Computed values

We ran ωB97M-V//ωB97X-D3(BJ) on gaseous TiOF⁻ (anion of: fluorooxotitanium) (remark: a ground state's spin is unsure) and found that its spin multiplicity of the ground state is 3.
When the reaction [C2H5S]* + Ru(EtCp)2 → EtCp* + [C2H5S]Ru(EtCp) (Ru(EtCp)2 = bis(ethylcyclopentadienyl)ruthenium) at a full inhibitor layer of ethanethiol (bound by EtSH → C2H5S* + ½ H2; 6.3 per nm²), less one molecule per cell, on bare Ru(0001) (1.57 nm² cell) is calculated with optB88-vdW//r2SCAN+rVV10 (remark: not checked against measurements; from a constrained structure, not a true saddle), the transition-state energy referenced to the reactants at infinite separation is 4.43 eV and the barrier height measured from the adsorbed state is 5.21 eV.
We ran rev-vdW-DF2 on the band of the antisymmetric Si-H stretch of SiH2 bonded to I and N (one mode per cell) at the reacting site after the step N-H* + SiH2I2 → N-SiH2I* + HI on β-Si$_3$N$_4$(0001) with 6.0 NH$_2$/nm² and 6.0 NH/nm² (A$_{cell}$ = 1.5 nm²) (remark: such values missed their lab check in r2SCAN+rVV10; the product may have lower forms) and found that its harmonic vibrational wavenumber ν̃ is 2170 cm^-1.
We ran RPBE on a 3-atom Ag cluster on W(110) (lowest form found, unreacted with the surface) (remark: the same calculation in r2SCAN+rVV10 missed its lab check) and found that its −E$_{form}$ per atom of the adsorbed cluster, relative to isolated adatoms (positive = stable) is 0.01 eV, its energy to remove one atom from the cluster as an isolated adatom is -0.01 eV, its energy per metal atom referenced to the bulk phase of the metal is -0.30 eV and its E$_{bind}$ per atom, free-atom reference (positive = stable) is 2.32 eV.
When the overall reaction TiBr$_4$(g) + 2 Si$_2$H$_6$(g) = TiSi$_2$(s) + 2 SiBr$_2$(g) + 6 H$_2$(g) is calculated with RPBE//rev-vdW-DF2 (remark: this method missed its lab check, putting depositions too far uphill), the ΔE$_{rxn}$ (electronic) is 2.69 eV, the reaction free energy at 200 °C with each gas at 1 bar is -0.31 eV, the reaction free energy at 300 °C with each gas at 1 bar is -0.87 eV and the reaction free energy at 400 °C with each gas at 1 bar is -1.44 eV.
When Gd/Nb co-doped tetragonal HfO$_2$ (P42/nmc) with 6.25% Gd and 6.25% Nb on the cation sites (relaxed lattice parameters and positions (zero stress), one Hf$_{28}$Gd$_2$Nb$_2$O$_{64}$ SQS, no configurational averaging) is calculated with GGA-PBEsol (remark: not checked against measurements; the tetragonal cell is distorted, and is tetragonal only on average), the shortest pseudocubic lattice parameter is 5.072 Å, the intermediate-length cell edge in the pseudocubic setting is 5.086 Å and the max(a$_{pc}$, b$_{pc}$, c$_{pc}$) is 5.178 Å.
When a freestanding TiO$_2$ thin film with (100) surfaces and 4 cation layers derived from the orthorhombic α-PbO$_2$-type structure (Pbcn) (indexed with a = 4.5 Å, b = 5.5 Å, c = 4.9 Å, no adsorbates) is calculated with r2SCAN+rVV10 (remark: the same calculation in HSE06 missed its lab check; the k-mesh can miss a band edge), the IP (bulk VBM, average of both sides) is 8.19 eV.
We ran PBE0-D3(BJ)/SMD//B3LYP-D4 with 12 explicit outer waters on the half-reaction [CoCl$_2$(H$_2$O)$_4$]⁺(aq) + e⁻ → [CoCl$_2$(H$_2$O)$_4$](aq) (remark: the method's mean absolute error on like measurements is 0.19 V) and found that its standard potential E° vs. SHE is 2.03 V.
When bis(ethylcyclopentadienyl)ruthenium adsorbed on a full inhibitor layer of octylphosphonic acid (bound by OctPO3H2 + OH* → PC8H18O3* + H2O; 0.7 per nm²) on methylated amorphous SiO$_2$ with 2.8 Si-CH$_3$/nm² and 1.4 OH/nm² (model of SiOCH) (surface cell area 1.45 nm², p = 10 Pa) is calculated with transition-state theory on optB88-vdW//r2SCAN+rVV10 (remark: not checked against measurements; one patch of a glass that a learned potential made; the slab may have a lower form; with estimated vibrations), the log₁₀ of the equilibrium fractional surface coverage of the undissociated molecule at 250 °C, reactions excluded is -3.7.
When the removal of one surface atom as SiBr2(g) on Si(111) with top-site H termination (one H per top Si atom) and 5.2 Br per nm² substituted for H (A = 1.15 nm² per surface cell) is calculated with HSE06//r2SCAN+rVV10 (remark: not checked against measurements; an upper bound), the removal energy at the easiest site found, with any ligands taken from the surface is 5.73 eV.
We ran ωB97X-D3(BJ) on gaseous RuHF2⁺ (triplet, cation of: difluorohydridoruthenium) and found that its vibrational wavenumber in the harmonic approximation (mode 1 out of 6, lowest first) is 154 cm^-1, its vibrational wavenumber in the harmonic approximation (mode 2 out of 6, lowest first) is 368 cm^-1, its vibrational wavenumber in the harmonic approximation (mode 3 out of 6, lowest first) is 678 cm^-1, its vibrational wavenumber in the harmonic approximation (mode 4 out of 6, lowest first) is 791 cm^-1, its vibrational wavenumber in the harmonic approximation (mode 5 out of 6, lowest first) is 814 cm^-1 and its vibrational wavenumber in the harmonic approximation (mode 6 out of 6, lowest first) is 2256 cm^-1.
We ran r2SCAN-D4/SMD//B3LYP-D4 on the hydrolytic ring opening of the silicon nitride model cluster Si(NH$_2$)$_2$NH(SiH$_2$NH) at the Si–N bond of Si(NH$_2$)$_2$-NH with H$_3$PO$_4$ assistance in aqueous solution (1 M etchant, 3 more waters treated explicitly, associative channel) (remark: this method missed its lab check; the change with temperature is unreliable; probably overstates the barrier, as another protonated group would leave first; another path, with a much lower barrier, may be taken instead; ωB97M-V's Si-N barriers are far below those from measured etch rates) and found that its base-10 logarithm of the per-bond Eyring rate in s⁻¹ at 80 °C and an etchant concentration of 1 mol L⁻¹ is 0.4 and its base-10 logarithm of the per-bond Eyring rate in s⁻¹ at 160 °C and an etchant concentration of 1 mol L⁻¹ is 2.8.
We ran CCSD(T)//ωB97X-D3(BJ) on the gas-phase dissociative ionization e⁻ + IrCp(C2H4) → Ir(C2H4) + Cp⁺ + 2 e⁻ (remark: not checked against measurements) and found that its reaction threshold energy from thermochemistry at 0 K is 12.35 eV.
We ran PBEsol on HSE06 geometries on a H–vacancy defect pair (H$_\text{i}$–v$_\text{Mg}$) in magnesium oxide (charge +1, spin 1, about Cs symmetry, nucleus: O with 5 Mg at 2.12 to 2.24 Å, with the most spin) (remark: HSE06, which gave the structure, may spread the hole too far) and found that its ¹⁷O hyperfine coupling (A$_{xx}$ + A$_{yy}$ + A$_{zz}$)/3 is -11.0 MHz, its ¹⁷O axial hyperfine parameter b with A∥ = a + 2b is -31.6 MHz, its ¹⁷O C$_Q$ is -7.32 MHz and its spin density integrated over the atom's Voronoi cell is 0.482 electrons.
When SiH$_2$Br$_2$ on Si-terminated HfSi(210) (b < c < a setting) is calculated with rev-vdW-DF2 (remark: some starts fell apart, so it may be short-lived), the minimum bond length from adsorbed-species bromine to surface hafnium is 2.69 Å, the minimum bond length from adsorbed-species silicon to surface hafnium is 2.63 Å, the minimum bond length from adsorbed-species hydrogen to surface hafnium is 1.96 Å, the maximum Br–Si bond distance in the adsorbate is 2.61 Å and the maximum Si–H bond distance in the adsorbate is 1.65 Å.
When Li on W's site in amorphous W2N (mean over sites) is calculated with RPBE on r2SCAN geometries (remark: not checked against measurements; a learned potential made the glass; some hops differ from the host atom's; sites were chosen for an easy hop of the host's atom), the impurity–vacancy binding energy with a neighboring V_W (positive values mean attraction) is 0.12 eV and the ΔQ relative to W self-diffusion (ΔE$_m$ − E$_b$, vacancy mechanism, E$_b$ > 0 for attraction) is -1.61 eV.
When an In atom (bonded to 6 O at 2.13 to 2.23 Å) in amorphous phase of In-Ga-Zn-O with 5:1:6 cation stoichiometry (quenched structure 2, no defects) is calculated with r²SCAN (remark: such values missed their lab check, which had only other elements; a learned potential made the glass), the ¹¹⁵In NMR quadrupolar coupling parameter C_Q is -101 MHz and the electric-field-gradient (EFG) asymmetry η is 0.42.
When CNH$_2$* dissociation into NH$_2$* and C* on the Si-terminated PtSi(011) surface (lattice parameters b < a < c) is calculated with rev-vdW-DF2 (remark: this method missed its lab check; the surface itself rearranges; a much lower path may exist), the forward barrier E$_a$,fwd, referenced to the adsorbed reactant is 1.69 eV.
We ran r2SCAN+rVV10//rev-vdW-DF2 on the reaction AlH(N(CH3)3)* → AlH* + N(CH3)3* on Ir(111) (remark: the same calculation in rev-vdW-DF2 missed its lab check; a bond is so stretched that an adsorbate may be little more than its pieces; the barrier may be far too high, as the path may not begin at the reactant's lowest pose) and found that its forward barrier E$_a$,fwd, referenced to the adsorbed reactant is 1.67 eV.
We ran r2SCAN+rVV10 in VASP on Pd_4/h-BN monolayer (without surface reaction) (remark: this method missed its lab check) and found that its energy of the heaped or upright form less the flat-lying form is -1.48 eV.
When the reaction SiCl2(g) → SiCl2* (addition to dangling bonds; the Si atom bridges the two sites) at the two atoms of one dimer (bare Ge and bare Ge) on bare germanium (001) wafer surface, 2×1 reconstructed (lateral cell area of 2.56 nm²) is calculated with r2SCAN+rVV10 (remark: one of the step's bonds has already formed), the ZPE contribution to the adsorption energy of the precursor state before reaction is 0.04 eV.
We ran r²SCAN on Be-site Hf (Hf$_\text{Be}$) in wurtzite beryllium oxide in P6$_3$mc (remark: the spin is unsure) and found that its unpaired-electron count n$_{unp}$ at a net charge of +2 is 0.0, its unpaired-electron count n$_{unp}$ at a net charge of +1 is 1, its unpaired-electron count n$_{unp}$ at a net charge of 0 is 2, its unpaired-electron count n$_{unp}$ at a net charge of -1 is 1, its unpaired-electron count n$_{unp}$ at a net charge of -3 is 1 and its unpaired-electron count n$_{unp}$ at a net charge of -4 is 0.0.
We ran a mean-field microkinetic model on optB88-vdW//rev-vdW-DF2 (worse than guessing on published processes) on the thermal ALD cycle Mo(PF$_3$)$_6$ → purge → SiH$_4$ → purge for Mo$_3$Si on the Si-terminated (110) surface of Mo$_3$Si (doses: 10 Pa for 2 s then 100 Pa for 10 s, with 5 s purges) (remark: this model missed its lab check; no growth of Mo3Si; that may be false, as this functional puts deposition too far uphill) and found that its net areal density of Mo atoms added per cycle at 400 °C is 0.00 atoms/nm² and its net areal density of Si atoms added per cycle at 400 °C is 0.00 atoms/nm².
When an O atom (bonded to 2 In and 2 Zn; 2.79 Å from the defect) at interstitial H (charge +1; as a hydroxyl; nearest metals Zn at 2.5 Å, Zn at 2.6 Å, In at 2.8 Å, Zn at 2.9 Å and Zn at 3.0 Å) in amorphous phase of In-Ga-Zn-O with 2:1:2 cation stoichiometry is calculated with LAK on r2SCAN geometries (remark: such values missed their lab check; a learned potential made the glass), the C_Q (e²qQ/h) of ¹⁷O is 1.36 MHz.